{"compound": "CsRbSr2Cl6", "space_group": "Amm2", "method": "DFT (PBEsol)", "remark": "doubtful: it includes the strain energy of another functional's geometry", "energy of mixing ΔE_mix (reference states: CsSrCl3 and RbSrCl3, both in space group Cmcm) [meV per atom]": 0.723}